DFT results

Compound	Method	Remark	300 K min. thermal conductivity (Cahill-Pohl) [W m-1 K-1]	High-temperature limit of the Cahill-Pohl minimum thermal conductivity [W m-1 K-1]	Speed of sound (longitudinal) [km/s]	Transverse elastic wave velocity [km/s]
a-(ZnO)0.79(SiO2)0.21	r²SCAN+rVV10	a learned potential made the glass	0.95	1.1	5.11	2.57
amorphous La56Al44 oxynitride with 30% N	r²SCAN+rVV10	a learned potential made the glass	0.86	0.95	5.13	2.63
a-(SiO2)0.94(MgO)0.06	r²SCAN+rVV10	a learned potential made the glass	1.0	1.2	5.80	3.51
amorphous Al70Si30 oxynitride with 25% N	r²SCAN+rVV10	a learned potential made the glass	1.4	1.9	8.15	4.54
amorphous Si66Ca34 oxynitride with 59% N	r²SCAN+rVV10	a learned potential made the glass	1.3	1.6	7.35	4.07
a-(Y2O3)0.267(ZrO2)0.519(La2O3)0.215	r²SCAN+rVV10	a learned potential made the glass	0.87	0.97	5.05	2.66
amorphous Sn74Hf26 oxide	r²SCAN+rVV10	a learned potential made the glass	0.94	1.0	4.91	2.63
amorphous Ti59La41 oxide	r²SCAN+rVV10	a learned potential made the glass	0.94	1.1	5.39	2.69
a-As5Te45S50	r²SCAN+rVV10	a learned potential made the glass; its conductivities tend to be high	0.26	0.27	2.28	1.20
a-(HfO2)0.734(Sc2O3)0.146(Al2O3)0.12	r²SCAN+rVV10	a learned potential made the glass	1.0	1.1	5.27	2.79
a-Si0.59Al0.25La0.16O1.154N0.427	r²SCAN+rVV10	a learned potential made the glass	1.1	1.4	6.41	3.50
amorphous Zr44La22Al20Hf14 oxide	r²SCAN+rVV10	a learned potential made the glass	0.97	1.1	5.38	2.83
a-(Al2O3)0.446(K2O)0.207(SiO2)0.264(SrO)0.083	r²SCAN+rVV10	a learned potential made the glass	0.93	1.0	5.34	3.06
a-(SiO2)0.682(Al2O3)0.176(ZrO2)0.141	r²SCAN+rVV10	a learned potential made the glass	1.0	1.2	5.74	3.33
a-Sb15Se51S34	r²SCAN+rVV10	a learned potential made the glass; its conductivities tend to be high	0.27	0.27	2.22	1.19
amorphous Al74Si26 oxide	r²SCAN+rVV10	a learned potential made the glass	1.3	1.7	7.34	4.13
amorphous Ge35Si26Se39	r²SCAN+rVV10	a learned potential made the glass; its conductivities tend to be high	0.47	0.49	3.54	2.03
a-(ZrO2)0.475(Al2O3)0.13(HfO2)0.203(SiO2)0.192	r²SCAN+rVV10	a learned potential made the glass	1.1	1.3	5.86	3.09
amorphous As29Ge28Se43	r²SCAN+rVV10	a learned potential made the glass; its conductivities tend to be high	0.33	0.33	2.61	1.42
a-(In2O3)0.575(SiO2)0.425	r²SCAN+rVV10	a learned potential made the glass	0.92	1.0	5.07	2.53
a-Si0.84Ba0.06B0.05La0.05O1.328N0.375	r²SCAN+rVV10	a learned potential made the glass	1.0	1.2	5.84	3.34
amorphous C63H22Si9N6 at 2.760 g/cm³	r²SCAN+rVV10	a learned potential made the glass; the glass is under strong stress	1.9	4.2	12.5	7.14
a-Hf0.51La0.29Sc0.2O1.298N0.305	r²SCAN+rVV10	a learned potential made the glass	0.85	0.94	4.81	2.47
amorphous Ge22Sb9Te45Se24	r²SCAN+rVV10	a learned potential made the glass; its conductivities tend to be high	0.25	0.26	2.28	1.24
a-Si0.69Al0.31O0.487N0.905	r²SCAN+rVV10	a learned potential made the glass	1.5	2.1	8.89	5.12
a-Ga23Ge10Se54S13	r²SCAN+rVV10	a learned potential made the glass; its conductivities tend to be high	0.35	0.36	2.78	1.57
a-AlO0.766N0.49	r²SCAN+rVV10	a learned potential made the glass	1.5	2.1	8.78	4.88
a-(SnO2)0.603(Ga2O3)0.141(In2O3)0.141(WO3)0.115	r²SCAN+rVV10	a learned potential made the glass	0.93	1.0	5.03	2.60
a-(SiO2)0.701(K2O)0.195(Na2O)0.104	r²SCAN+rVV10	a learned potential made the glass; the cells have voids	0.80	0.87	4.60	2.61
a-Si80N20 (2.373 g/cc)	r²SCAN+rVV10	a learned potential made the glass	1.1	1.4	7.98	4.69
a-Si81C5N7H7 (at.%, 2.258 g/cc)	r²SCAN+rVV10	a learned potential made the glass	1.1	1.3	7.63	4.50
a-(TiO2)0.613(SiO2)0.312(Ta2O5)0.075	r²SCAN+rVV10	a learned potential made the glass	0.98	1.1	5.14	2.90